| Formula | System | Method | Atoms-in-molecules (AIM) charge of one oxygen atom 3.2 Å from the defect's center [e] | Atoms-in-molecules (AIM) charge of one oxygen atom 3.4 Å from the defect's center [e] | Atoms-in-molecules (AIM) charge of one silicon atom 3.5 Å from the defect's center [e] | Mean Bader charge on 2 O atoms at 3.5 Å from the defect centre [e] | Atoms-in-molecules (AIM) charge of one silicon atom 3.6 Å from the defect's center [e] | Atoms-in-molecules (AIM) charge of one oxygen atom 3.7 Å from the defect's center [e] |
|---|---|---|---|---|---|---|---|---|
| alpha-quartz O2Si | defect pair of a substitutional Mg impurity at the Si site and H at an interstitial site, charge -1 | r²SCAN | -1.62 | -1.62 | 3.21 | -1.62 | 3.21 | -1.62 |